Calculated properties

[r²SCAN+rVV10] a shorted capacitor of tetragonal (P4mm) BaTiO3 (001) between SrO-ended SrRuO3(001) electrodes, 17 cation planes thick, ending in TiO2, at -0.6% biaxial strain, cubic perovskite SrRuO3 strained to fit the film, abrupt single-domain model, planes counted from the interface that the polarization points away from (remark: not checked against measurements): cation ⟨q_Bader⟩ in cation layer 7 = 2.30 e, cation ⟨q_Bader⟩ in cation layer 8 = 1.56 e, cation ⟨q_Bader⟩ in cation layer 9 = 2.30 e, cation ⟨q_Bader⟩ in cation layer 10 = 1.56 e, cation ⟨q_Bader⟩ in cation layer 11 = 2.30 e, cation ⟨q_Bader⟩ in cation layer 12 = 1.56 e